Calculated properties

CaNiO₃ [R3̄c], sodium dopant on a calcium site, 1 out of 8 by vdW-DF3-opt1 (remark: doubtful: it includes the strain energy of another functional's geometry) -> substitution energy 4.81 eV
LaCuNiGe₂ [P4/nmm], (100) facet, slab thickness = 6.3 Å by LDA (remark: doubtful: it includes the strain energy of another functional's geometry) -> surface formation energy 1.54 J/m^2
6H-barium titanate, vanadium dopant on a titanium site (site 1 of 2), 1 out of 6 by DD-PBE0 (remark: doubtful: the cell's symmetry or starting geometry may have kept it from a lower structure) -> theoretical largest E_g near the Fermi energy 2.060 eV, theoretical E_LUMO − E_HOMO 2.060 eV [experiment: undoped BaTiO3 (P4mm): band gap 3.4 eV (bulk)]
Au₅AgSb [P4/mmm] by r²SCAN -> cell length a 4.079 Å, c-axis lattice parameter 8.283 Å
Zr₂Ir₃In₂ [R3̄m], neutral iridium vacancy (11-fold site), 28 atoms/cell by HSE12s -> electronic DOS in a window of about ±0.4 eV centered on the Fermi energy 0.256 states/eV per atom
BaSrIrGa [R3m] by MS1 -> theoretical bandgap energy 0.00 eV
TaMn [Pm3̄m], (110) facet, slab thickness = 6.4 Å by HISS -> theoretical bandgap energy 0.00 eV
Cu5Al4 [I4/mmm] by LDA -> electronic DOS in a window of about ±0.4 eV centered on the Fermi energy 0.318 states/eV per atom
HfIrAl₅ [P4/mmm], neutral iridium on the aluminum site (11-fold site), vs. pure elements, 56 atoms/cell by optB88-vdW (remark: doubtful: it includes the strain energy of another functional's geometry) -> formation energy -0.33 eV
Nb5Si3 [Fmmm], W substituting for Nb (4-fold site), 1 in 20 by r²SCAN -> electronic DOS in a window of about ±0.4 eV centered on the Fermi energy 0.424 states/eV per atom
CsCl-type VRu, iron dopant on a vanadium site, 1 out of 16 by r2SCAN+rVV10 (remark: doubtful: the cells may be in different spin or electronic states, so their differences needn't come from the stated change) -> electronic DOS in a window of about ±0.4 eV centered on the Fermi energy 0.955 states/eV per atom, DOS spin polarization near E_F 50.31 %, total magnetic moment per cell 14.19 μB
GdV₂O₄ [I4₁/amd], tantalum dopant on a gadolinium site, 1 out of 4 by r²SCAN (remark: not the ground state) -> electronic DOS in a window of about ±0.4 eV centered on the Fermi energy 0.300 states/eV per atom, DOS spin polarization near E_F 85.17 %, total magnetic moment per cell 43 μB, largest on-site spin moment 6.782 μB
KCuF3 [Pm-3m], neutral Cu vacancy, 40-atom cell, from the pure elements by rev-vdW-DF2 (remark: doubtful: it includes the strain energy of another functional's geometry) -> formation energy 1.69 eV
Y₃AuAl₃Si₂ [P6̄2m], (101̄0) facet, slab thickness = 12.0 Å by PBEsol -> electronic DOS in a window of about ±0.2 eV centered on the Fermi energy 0.436 states/eV per atom
RbLiHgF₆ [P312], (112̄0) facet, slab thickness = 5.4 Å by PBEsol -> ionization energy 7.87 eV
silica [P2₁2₁2₁], beryllium dopant on a silicon site (site 2 of 2), x_Be = 12.5% by WC -> total magnetic moment per cell 2 μB, largest on-site spin moment 0.379 μB
ordered GaTe₀.₂₅Se₀.₂₅S₀.₅ [Pm], 2D form, N = 3 layers by rVV10 -> cleavage energy 0.32 J/m^2
LaRhAl₁₁ [P1̄], neutral lanthanum on the aluminum site (next to 12 Al, 1 La and 1 Rh), vs. pure elements, 26 atoms/cell by HSE06 (remark: doubtful: it includes the strain energy of another functional's geometry) -> formation energy 0.43 eV
KFeAgF6 [C2] by PET-OMat-S (machine-learned potential) -> bulk modulus B 28 GPa
MoPt₅ [P6̄2m], (101̄0) facet, slab thickness = 4.1 Å by HSE06 -> work function Φ 5.50 eV
Au6ZnGa [C2/m] by PBEsol -> cell length a 5.963 Å, unit-cell parameter b 6.013 Å, c-axis lattice parameter 7.882 Å
Hf₂RuRh [Fm3̄m], (110) facet, slab thickness = 9.1 Å by MACE-MPA-0 (machine-learned potential) -> surface formation energy 1.63 J/m^2
ordered Hg₀.₃₇₅Zn₀.₆₂₅S₀.₈₇₅Se₀.₁₂₅ [P3m1], neutral mercury vacancy (site 3 of 3), 48 atoms/cell by r²SCAN -> average outward breathing displacement of the defect's nearest neighbours -0.278 Å, maximum atomic displacement in the host lattice 0.305 Å
Al₆As₅Se [C2/m] by r²SCAN -> bulk modulus B 90 GPa